When the (001) surface of LuCoSi [P4/nmm] is calculated with r²SCAN (remark: on (001), next to Lu, at a higher saddle than the lowest, with the bond at 1.19 Å), the r2SCAN transition-state energy for N2 dissociation is -0.20 eV.
When the Al12Ti (4-3-11) surface [No. 148] is calculated with r²SCAN (remark: on (4−3−11), next to Al and Ti, at a higher saddle than the lowest, with the bond at 1.24 Å), the r2SCAN transition-state energy for N2 dissociation is 0.30 eV.
We ran r²SCAN on the AlPr12Ge8Si3 (001) surface [No. 38] (remark: on the second side of (001), next to Al and Pr, at a higher saddle than the lowest, with the bond at 1.21 Å) and found that its r2SCAN transition-state energy for N2 dissociation is -0.27 eV.